| crystal | symmetry | system | functional | surface energy γ [J m-2] |
|---|---|---|---|---|
| osmium sulfide OsS2 | #58 | (100) face, d_slab = 9.0 Å | PBEsol | 2.35 |